DFT results

crystal & system & method & remark & segregation energy from the same sort of site in bulk NiSi (negative if bound) (most stable site) [eV] \\
\hline
Mn on the Si site at the (101) twin boundary in MnP-type NiSi & 0.99 solute atoms per nm² & r2SCAN & not checked against measurements; a lower structure may exist & -0.38 \\